Calculated properties

ωB97M-V//r2SCAN+rVV10 predicts that Si(nPr)(OMe)3 adsorbed on hydroxylated anatase TiO2(001), with 4.7 terminal OH per nm² (coverage 0.78 × 10¹⁴ cm⁻², molecular state) (remark: not checked against measurements; the real surface's reconstruction is left out) has an adsorption energy (negative if bound) of -1.84 eV.
RPBE predicts that C solute at the hcp Ru Σ7 (0001) twist grain boundary (Γ = 1/1.33 atoms/nm²) (remark: only its sign in r2SCAN was checked against measurements) has a Rice-Wang change in the work of separation per solute atom (negative if embrittling) (solute at its most stable site on either fracture surface) of -0.32 eV.
r2SCAN+rVV10 predicts that the etch step *Ga + *NH2 + HBr(g) → *Ga-Br + NH3(g) (HBr turning NH2 into NH3) on slab of GaN(10-10) with one NH2 adsorbed at each top-layer Ga site and one H at each top-layer N site (in-plane cell area of 0.99 nm²) (remark: not checked against measurements) has a reaction energy (from the separated reactants to the separated products) of -1.07 eV and a reaction energy (from the separated reactants to the separated products, at the best site found) of -1.21 eV.
LAK on r2SCAN geometries gives an In atom (bonded to 6 O; 2.70 Å from the defect) at an O vacancy (charge +2; the missing O was bonded to 3 In and 1 Zn; nearest metals In at 2.1 Å, Zn at 2.1 Å, In at 2.3 Å, In at 2.7 Å and In at 3.3 Å) in amorphous In-Ga-Zn-O (In:Ga:Zn = 2:1:2) (remark: such values missed their lab check, which had only other elements; a learned potential made the glass) a quadrupole coupling C_Q of ¹¹⁵In of -254 MHz.
LAK on r2SCAN geometries gives an O atom (bonded to 2 In and 1 Ga at 1.82 to 2.15 Å) in InGaZnO4 in a low-density amorphous state at 5.24 g/cm³ (non-defective cell, melt-quench realization 4) (remark: such values missed their lab check; a learned potential made the glass) a quadrupole coupling C_Q of ¹⁷O of 4.58 MHz.
r2SCAN predicts that an O atom (bonded to 2 In and 1 Zn; 2.62 Å from the defect) at interstitial H (charge -1; as H on metal; nearest metals Ga at 1.8 Å, In at 2.1 Å, Zn at 2.6 Å, Zn at 2.7 Å and In at 3.0 Å) in amorphous In-Ga-Zn-O (In:Ga:Zn = 2:1:1) (remark: such values missed their lab check; a learned potential made the glass; usually not the lowest form at this charge) has a quadrupole coupling C_Q of ¹⁷O of 6.16 MHz and a field-gradient asymmetry η of 0.10.
r2SCAN+rVV10 predicts that the etch step (*CH2)(*O)2SiF + HF(g) + HF(g) → (*CH2)(*O)SiF2 + *OH + HF(g) (HF breaking the Si-O back bond, with a second HF as the proton's relay; CH2 in place of one of the site's O neighbours) on α-cristobalite SiO2(101) at a single-silanol coverage of 4.9 groups/nm² (in-plane cell area of 1.63 nm²) (remark: this method missed its lab check on barriers; a higher saddle may lie on the way) has an activation barrier (from the adsorbed state) of 1.68 eV, a transition-state energy (relative to the separated reactants) of 0.28 eV and a reverse barrier (from the adsorbed products) of 0.75 eV.
detailed balance with unit sticking on RPBE//rev-vdW-DF2 predicts that CH2C(OH)CHCO adsorbed on Ni(111) (remark: the same calculation in rev-vdW-DF2 missed its lab check on binding energies) has a log10 of the desorption rate constant in s⁻¹ (200 °C) of 11.3, a log10 of the desorption rate constant in s⁻¹ (300 °C) of 12.7 and a log10 of the desorption rate constant in s⁻¹ (400 °C) of 13.6.